Q: What does MACE-MPA-0 (machine-learned potential) give for tetragonal Sr2ZrTiO6 [I4/m]?
A: The relative energy E_rel (reference: P4/mmm structure) is -28.21 meV atom⁻¹.

Q: What does DFT (PBEsol) give for rhombohedral TaNbCSi [R3m]?
A: The average volume per atom is 13.9 Å³ per atom.

Task: estimate the PBE+U result for rhombohedral CaB2MnO6 [R-3].
Answer: average volume per atom 10.4 Å³ per atom

Task: estimate the DFT (PBE) result for Cd3NiS4 [Amm2].
Answer: average volume per atom 23.7 Å³ per atom